DFT results

When the reaction Mo((CH3)3CN)2(N(CH3)2)2* → Mo((CH3)3CN)2(N(CH3)2)* + N(CH3)2* on Mo(321) precovered with 3.0 N(CH3)2 per nm² (1.67 nm² cell) is calculated with harmonic transition-state theory on r²SCAN+rVV10//rev-vdW-DF2 (remark: the same calculation in rev-vdW-DF2 missed its lab check on clean surfaces' barriers; any barrier to entering the layer is left out; may be too fast, as any rise to the separated fragments isn't counted), the log10 of the probability of reaction per impinging gas molecule at 300 °C, provided the layer does not block it is -11.9.